DFT results

CaHfN2 in R-3m by r²SCANh => theoretical Eg^dir 2.30 eV, theoretical band gap with SOC 1.41 eV, calculated density 7.89 g cm⁻³, formation energy with respect to competing phases -188 meV atom⁻¹